Calculated properties

When the gas-phase ligand exchange between Nb(N(CH3)2)5 and Si2H6 yielding NbH(N(CH3)2)4 and CH3N(CH3)SiH2SiH3 is calculated with ωB97X-D3(BJ), the d(Nb–H) of the new bond in the first product is 1.74 Å, the Mayer bond order of the new Nb-H bond in the first product is 0.91, the first product's Hirshfeld charge on niobium is 0.76 e, the r_Si–N (new bond in product 2) is 1.72 Å, the MBO(Si–N) for the new bond in the second product is 1.12 and the Hirshfeld atomic charge of silicon at the reaction centre in the second product is 0.26 e.